DFT results

Compound; Case; Method; Remark; Result
SiO2(101) surface in the α-cristobalite phase with a silanol number of 4.9 OH/nm² (single silanols); etch step (*O)3SiF + CH3F(g) → (*O)2SiF2 + *OCH3 (CH3F breaking the Si-O back bond), supercell cross-section 1.63 nm²; rev-vdW-DF2//r2SCAN+rVV10; not checked against measurements; "adsorption energy E_ads before reaction (negative = exothermic) -0.42 eV; relative energy of the product (separated reactants = 0) 0.30 eV"
H-covered Si(001)-2×1; "reaction GaCl3(g) + H* → GaCl2* + HCl(g) (exchange with a surface group; the two bonds swap partners) at a surface Si atom, 2.36 nm² cell"; RPBE//r2SCAN+rVV10; not checked against measurements; "E_ads before reaction (negative = bound) 0.13 eV; reaction energy ΔE, separated reactants → separated products 0.42 eV; ΔE_rxn from the separated reactants to the adsorbed products, prior to desorption 0.60 eV; E_des (product) -0.18 eV"
clean Si(001)-2×1; reaction BH3(g) → BH2* + H* (dissociative adsorption) at the two atoms of one dimer (bare Ge and bare Ge), 2.36 nm² cell; rev-vdW-DF2//r2SCAN+rVV10; not checked against measurements; "E_ads before reaction (negative = bound) -1.25 eV; product energy referenced to the separated reactants -1.29 eV"
NH2/NH-terminated β-Si3N4(0001) (6.0 and 6.0 nm⁻², respectively); etch step ClF3(g) → ClF2 (near the surface, with no covalent bond to it) + F (held as an anion, near the surface but with no covalent bond to it), with none of the surface's bonds parted (the first reaction of ClF3 near the Si-N back bond (to *NH) of (*N)2(*NH)SiF), 1.50 nm^2 surface supercell; HSE06-D3(BJ)//r2SCAN+rVV10 with a ωB97M-V cluster correction; not checked against measurements; E_ads before reaction (negative = bound) -0.43 eV
otherwise H-covered 4H-SiC(0001) with bilayer steps; reaction SiH4(g) → SiH3* + H* (dissociative adsorption) at two neighbouring atoms of a step's edge (bare C and bare C), 2.62 nm² cell; r2SCAN+rVV10; not checked against measurements; "E_ads before reaction (negative = bound) -0.21 eV; product energy referenced to the separated reactants -3.78 eV"
hydroxylated monoclinic HfO2(-111) with 2.3 terminal and 2.3 bridging OH/nm²; "reaction O-HfBr3* + H2O → O-HfBr2(OH)* + HBr (co-reactant's ligand exchange; following O-H* + HfBr4 → O-HfBr3* + HBr; the grafted Hf is bonded to two O and one OH of the surface), periodic surface cell, 1.31 nm²"; HSE06-D3(BJ)//r2SCAN+rVV10; not checked against measurements; E_ads before reaction (negative = bound) -1.66 eV
bare a-InGaZnO4; etch step CH3F(g) → CH3 (on 1 O) + F (on 1 In and 1 Zn) (CH3F breaking its C-F bond), 1.16 nm^2 surface supercell; r2SCAN+rVV10; "not checked against measurements; one patch of a glass that a learned potential made"; "E_ads before reaction (negative = bound) -0.83 eV; energy of reaction, separated reactants to product -0.55 eV"
adsorbate-free (10-10) surface of wurtzite-type ZnO; reaction MoO2Cl2 → MoO2Cl* + Cl* (dissociative adsorption), periodic surface cell, 1.34 nm²; RPBE//r2SCAN+rVV10; not checked against measurements; "E_ads before reaction (negative = bound) -1.00 eV; product energy referenced to the separated reactants -1.36 eV"
hydroxylated beta-Ga2O3 (010) surface with 5.8 terminal and 5.8 bridging OH groups per square nanometre; reaction O-H* + SnMe4 → O-SnMe3* + CH4 (first ligand exchange), periodic surface cell, 1.37 nm²; RPBE//r2SCAN+rVV10; not checked against measurements; "E_ads before reaction (negative = bound) 0.57 eV; reaction energy ΔE, separated reactants → separated products -0.34 eV; ΔE_rxn from the separated reactants to the separated products, at the most favourable site found -0.43 eV; ΔE_rxn from the separated reactants to the adsorbed products, prior to desorption -0.04 eV; E_des (product) -0.30 eV"
germanium (100)-(2×1) with a single chlorine on each dimer atom; etch step (*Ge)2(*GeCl)GeCl + Cl2(g) → (*Ge)2GeCl2 + *GeCl2 (Cl2 breaking the Ge-Ge dimer bond), 1.28 nm^2 surface supercell; RPBE//r2SCAN+rVV10; not checked against measurements; "E_ads before reaction (negative = bound) 0.12 eV; energy of reaction, separated reactants to product -0.15 eV"